DFT results

an independent-particle absorption spectrum (r²SCAN+U) gives Sr2CuTeO6 [I4/m] a limiting solar efficiency of a film 100 nm thick of 10.6 %.